First-principles data

CuPt-ordered Ga0.5Al0.5As [#160], -1.5% [0001] uniaxial strain by DFT-PBEsol → volume 22.8 Å³/atom